First-principles data

Formula	Space group	Method	Formation energy per atom [eV atom⁻¹]
Nb$_5$Co$_3$	Cmmm, #65	r²SCAN	-0.04